| Compound | Space group | System | Theory | Remark | Calculated band gap E_g [eV] | experiment |
|---|---|---|---|---|---|---|
| InPd2Zr | No. 194 | - | HSE06 | - | 0.00 | InPd2Zr (Heusler, Fm-3m): band gap = 0 eV (a metal, no gap) |
| Ta2CuCS2 | P3m1 | - | TPSS | - | 0.00 | - |
| AgSrSb | No. 194 | - | r²SCAN | - | 0.23 | - |
| Ga5B3N6As2 | P3m1 | - | HSEsol | - | 0.00 | - |
| Fe7Co | No. 225 | - | HSE06 | - | 0.00 | - |
| Be3Fe | No. 123 | -0.8% axial strain in the [110] direction | HSE06 | not the ground state; doubtful: it relaxed to a cell whose proportions differ from the given one's by over 8% | 0.00 | - |
| Ru2ZrSi2 | No. 139 | in the unit cell of ZrNi2Si2 | HSE06 | - | 0.00 | - |
| CoNiW2As4 | P-3m1 | on the lattice of CoNiW2P4 | HSE06 | - | 0.00 | - |
| Zn2AgSc | No. 225 | - | HSEsol+SOC | - | 0.00 | - |
| Ba2SrO3 | Cmcm | - | GW (G0W0 from r2SCAN) | - | 3.92 | - |
| Ba2FeAgO6 | Fm-3m | - | PBEsol+DMFT | not the ground state | 0.00 | - |
| MgCd2Hg2Te5 | R3m | +2% biaxial strain in the (0001) plane, other dimensions held | B3LYP | doubtful: the k-mesh, or the interpolation on it, may be too coarse | 0.84 | - |
| SnMoW | No. 139 | pressurized to 1.5 GPa | r²SCAN | - | 0.00 | - |
| Lu2C3N6 | No. 12 | in the unit cell of Y2C3N6 | PBEsol | - | 2.37 | - |
| LuGe2TaO8 | I-4 | on the lattice of ScGe2TaO8 | LDA | - | 3.46 | - |
| Be2PN3 | No. 36 | - | evGW0@r2SCAN | - | 6.86 | - |
| HfZrNiS4 | Cm | - | HSE06 | - | 0.87 | - |
| Cu4AuHf | No. 216 | under biaxial strain of +2% in the (001) plane, other dimensions fixed | r2SCAN+SOC | - | 0.00 | - |
| HgNa2Br3Cl | No. 8 | - | RS-DDH | - | 4.12 | - |
| Ta2SrBa3O9 | No. 164 | +2% (0001) biaxial strain | HSE12s | - | 4.97 | - |
| ordered Cd0.25Mg0.75O | No. 115 | - | r2SCAN+rVV10 | - | 2.22 | - |
| Na2HgSe2 | I4/mmm | +0.8% biaxial strain in the (001) plane | HSE06 | - | 2.00 | - |
| Ba2Y2O5 | Ima2 | - | B3LYP+SOC | - | 4.43 | - |
| B1 TiC | - | +2% uniaxial deformation along [111], cell otherwise fixed | HSE06 | - | 0.00 | - |
| AuLa2LiO2Te2 | No. 115 | +1.5% (001) biaxial strain | HISS | - | 2.46 | - |
| ZnCdTi4O10 | Amm2 | - | r²SCAN | - | 3.31 | - |
| Ag3Y2 | No. 139 | in the unit cell of Sc2Ag3 | rev-vdW-DF2 | - | 0.00 | - |
| ordered Cd0.75Zn0.25Te | No. 115 | - | LDA | - | 0.69 | - |
| ordered Sn0.25Ge0.75O | No. 107 | - | HSE06 | - | 1.18 | - |
| Al2B3N5 | No. 160 | - | HSE06 | - | 4.02 | - |
| CuPt3Sr2 | No. 166 | - | r2SCAN+SOC | - | 0.00 | - |
| fluorite-type BaBr2 | - | - | HSE06+D3 | - | 5.78 | - |